Ba2SrBi2 in No. 164 by GGA-PBEsol → elastic Debye temperature θD 130.5 K
CsTiTe2 in C2/c by PBE0 → elastic Debye temperature θD 109.0 K